Computed values

According to r2SCAN, BaPb3SeS3 (I4/mmm, no. 139) (remark: doubtful: the cell and its end members may not have kept one structure) has a ΔE_mix vs. P4/mmm BaPb3S4 and P4/mmm BaPb3Se4 of 1.295 meV per atom.